(101) surface of α-cristobalite SiO2 with a single-silanol density of 4.9 nm⁻², surface O atom (bonded to Si, and to Si of the adsorbate; 0.4 Å below the adsorbate-free surface's top heavy atom) beside the adsorbed product of the step O-Si(nPr)Cl2* + H2O → O-Si(nPr)Cl(OH)* + HCl (earlier: Si(nPr)Cl3 binds at O-H and loses Cl as HCl), surface concentration Γ = 0.61 nm⁻²; r²SCAN ΔSCF on r²SCAN+rVV10 geometries (remark: its lab check passed, but had no case like this; the product may have lower forms); core-level O 1s binding energy (from the vacuum level of the adsorbate-free surface, calibrated to one measured line) 537.84 eV; core-level O 1s binding-energy shift (relative to the substrate's own line) -0.14 eV; initial-state part of the O 1s shift (relative to the substrate's own line) -0.04 eV; final-state (screening) part of the O 1s shift (relative to the substrate's own line) -0.10 eV